DFT results

With r²SCAN, we obtain for GdKO₃Pd (C2/m, monoclinic) a vibrational free energy at 50 K of 50 meV per atom, a vibrational free energy at 100 K of 47 meV per atom, a vibrational free energy at 200 K of 33 meV per atom, a vibrational free energy at 298 K of 11 meV per atom, a vibrational free energy at 600 K of -98 meV per atom and a vibrational free energy at 1000 K of -299 meV per atom.
Calculations on Cs₃N₁₁P₆ (P4₁32, cubic) with r²SCAN yield a vibrational free energy at 50 K of 101 meV per atom, a vibrational free energy at 100 K of 99 meV per atom, a vibrational free energy at 200 K of 90 meV per atom, a vibrational free energy at 298 K of 76 meV per atom, a vibrational free energy at 600 K of 4 meV per atom and a vibrational free energy at 1000 K of -141 meV per atom.
With r²SCAN, we obtain for B₅Be₆CsNa₂O₁₅ (C2, monoclinic) a vibrational free energy at 50 K of 111 meV per atom, a vibrational free energy at 100 K of 109 meV per atom, a vibrational free energy at 200 K of 103 meV per atom, a vibrational free energy at 298 K of 91 meV per atom, a vibrational free energy at 600 K of 27 meV per atom and a vibrational free energy at 1000 K of -105 meV per atom.
With r²SCAN+rVV10, we obtain for Ag₂AlTe₃ (Cc, monoclinic) a vibrational free energy at 50 K of 21 meV per atom, a vibrational free energy at 100 K of 13 meV per atom, a vibrational free energy at 200 K of -16 meV per atom, a vibrational free energy at 298 K of -57 meV per atom, a vibrational free energy at 600 K of -225 meV per atom and a vibrational free energy at 1000 K of -508 meV per atom.
Calculations on NiAs-type AsTi with r²SCAN yield a vibrational free energy at 50 K of 37 meV per atom, a vibrational free energy at 100 K of 34 meV per atom, a vibrational free energy at 200 K of 20 meV per atom, a vibrational free energy at 298 K of -5 meV per atom, a vibrational free energy at 600 K of -123 meV per atom and a vibrational free energy at 1000 K of -338 meV per atom.
Calculations on Ag₂Cr₂RhS₆ (C2/m, monoclinic) with r²SCAN yield a vibrational free energy at 50 K of 40 meV per atom, a vibrational free energy at 100 K of 37 meV per atom, a vibrational free energy at 200 K of 20 meV per atom, a vibrational free energy at 298 K of -6 meV per atom, a vibrational free energy at 600 K of -128 meV per atom and a vibrational free energy at 1000 K of -348 meV per atom.
With r²SCAN+rVV10, we obtain for BaN (C2/m, monoclinic) a vibrational free energy at 50 K of 41 meV per atom, a vibrational free energy at 100 K of 36 meV per atom, a vibrational free energy at 200 K of 15 meV per atom, a vibrational free energy at 298 K of -16 meV per atom, a vibrational free energy at 600 K of -152 meV per atom and a vibrational free energy at 1000 K of -390 meV per atom.
With r²SCAN, we obtain for AgC₂MgO₆ (P1̄, triclinic) a vibrational free energy at 50 K of 103 meV per atom, a vibrational free energy at 100 K of 102 meV per atom, a vibrational free energy at 200 K of 94 meV per atom, a vibrational free energy at 298 K of 81 meV per atom, a vibrational free energy at 600 K of 9 meV per atom and a vibrational free energy at 1000 K of -136 meV per atom.
With r²SCAN, we obtain for H₃NO₆Sr₂ (P6̄2m, hexagonal) a vibrational free energy at 50 K of 130 meV per atom, a vibrational free energy at 100 K of 128 meV per atom, a vibrational free energy at 200 K of 118 meV per atom, a vibrational free energy at 298 K of 100 meV per atom, a vibrational free energy at 600 K of 16 meV per atom and a vibrational free energy at 1000 K of -143 meV per atom.
With r²SCAN, we obtain for AgF₇Y₂ (R3̄m, rhombohedral) a vibrational free energy at 50 K of 43 meV per atom, a vibrational free energy at 100 K of 40 meV per atom, a vibrational free energy at 200 K of 25 meV per atom, a vibrational free energy at 298 K of 0.0 meV per atom, a vibrational free energy at 600 K of -116 meV per atom and a vibrational free energy at 1000 K of -328 meV per atom.
With r²SCAN, we obtain for Cu₃Mn (Pm3̄m, cubic) a vibrational free energy at 50 K of 30 meV per atom, a vibrational free energy at 100 K of 27 meV per atom, a vibrational free energy at 200 K of 9 meV per atom, a vibrational free energy at 298 K of -20 meV per atom, a vibrational free energy at 600 K of -152 meV per atom and a vibrational free energy at 1000 K of -386 meV per atom.
With r²SCAN, we obtain for InN₃O₉ (Cc, monoclinic) a vibrational free energy at 50 K of 105 meV per atom, a vibrational free energy at 100 K of 102 meV per atom, a vibrational free energy at 200 K of 90 meV per atom, a vibrational free energy at 298 K of 73 meV per atom, a vibrational free energy at 600 K of -11 meV per atom and a vibrational free energy at 1000 K of -171 meV per atom.